## V5Ge (space group Cmmm), (010) surface, 6.1 Å film
r2SCAN results
surface energy: 3.26 J/m²

## Sc5NO5 (space group C2/m), (100) surface, 14.0 Å film
HISS results
remark: doubtful: it includes the strain energy of another functional's geometry
surface energy: 2.47 J/m²

## IrRb₄O₄ (space group I4/m, No. 87), (1 0 0)-oriented surface, 16.3 Å slab
MACE-MPA-0 (machine-learned potential) results
remark: not the ground state
surface energy: 0.36 J/m²

## Au3Ag2In (space group P2/m), (001) surface, 12.8 Å film
HSE06 results
remark: doubtful: it includes the strain energy of another functional's geometry
surface energy: 0.73 J/m²